DFT results

According to PET-OMat-S (machine-learned potential), CoNi2In3 in P-3m1 (remark: without LO-TO splitting) has a highest zone-center phonon of 180 cm-1.

At the PBEsol level, palmierite-type Ba3Nb2O8 in R-3m, #166 shows an electron effective mass of 0.43 m_e.

According to r2SCAN0, Na2CdSiSe3Te in Cm, #8 (external pressure of 0.5 GPa) has a calculated band gap of 2.84 eV.

According to PBEsol, Ca2MgHg4Ga3 in P-4m2 (on the lattice of Ca2MgAu4Ga3) has a density of states within about 0.2 eV of the Fermi level of 0.383 states/eV per atom.

At the TM level, NbCo2B4 in Immm shows a density of states within about 0.2 eV of the Fermi level of 0.276 states/eV per atom.

According to vdW-DF2, Pt3ZrO in Pm-3m, #221 has a volume of 17.7 Å³/atom.

At the LDA level, C10H10F2CdN6O2 in P-1, #2 shows a hole mass (harmonic mean over directions) of 2.931 m_e.

According to mBJ, ordered Hg0.75Zn0.25Se in Amm2, #38 has a calculated smallest direct gap of 0.492 eV.

At the r2SCAN level, Cs3K2AgSb2 in R-3m, #166 (ε_biax = -3.6% in the (10-10) plane, all other strains zero) shows an electron effective mass of 0.63 m_e.

According to PET-OMat-S (machine-learned potential), Rb2FeF5 in P4/mmm, #123 (+3% [001] uniaxial strain, lateral dimensions fixed) has an energy relative to the unstrained cell of 4.465 meV/atom and a uniaxial stress, positive in tension of 2.257 GPa.

According to EAM (force field), Ti3Mo2Al in P4/mmm, #123 (external pressure of 4 GPa) (remark: doubtful: it relaxed to a cell whose proportions differ from the given one's by over 8%) has a volume of 16.4 Å³/atom.

According to B3LYP, PbCd3SeTe3 in Pmm2, #25 (ε_biax = +1% in the (001) plane, all other strains zero) has a calculated band gap of 2.07 eV.

At the PBEsol level, LaAuTe2 in Pnnm, #58 shows a volume of 32.9 Å³/atom.

According to PBEsol+DMFT, YFeGa in P4/nmm has a largest lasting moment of a d shell in the paramagnet of 0.525 μB, a largest instantaneous moment of a d shell of 1.823 μB and a mass enhancement of the quasiparticles of 1.417.

According to PBEsol, Pb2CoTeO6 in R-3 (+3.6% uniaxial strain along [0001]) has a magnetic moment of 0.30 μB/atom.

According to PET-OMAD-S (machine-learned potential), Rh3Au in Cmmm, #65 (remark: without LO-TO splitting) has a highest zone-center phonon of 238 cm-1.